We ran DFT (r2SCAN) on cubic Al1 Fe2 W1 (No. 225) and found that its elastic constant (C11) is 308 GPa, its elastic constant (C12) is 126 GPa and its elastic constant (C44) is 148 GPa. When monoclinic As4 Mn1 Rh3 (No. 6) is calculated with DFT (r2SCAN), the elastic constant (C44) is 59.5 GPa, the elastic constant (C55) is 80.1 GPa, the elastic constant (C66) is 76.6 GPa, the elastic constant (C15) is 7.7 GPa, the elastic constant (C25) is 10.1 GPa and the elastic constant (C35) is 4.7 GPa. When orthorhombic Ba1 Co1 F5 (No. 19) is calculated with r²SCAN+U, the elastic constant (C11) is 41.7 GPa, the elastic constant (C12) is 36.0 GPa, the elastic constant (C13) is 25.5 GPa, the elastic constant (C22) is 77.6 GPa, the elastic constant (C23) is 32.2 GPa and the elastic constant (C33) is 117 GPa. We ran r²SCAN+U on rhombohedral Cr1 F6 Ru1 (No. 148) and found that its elastic constant (C15) is -6.2 GPa.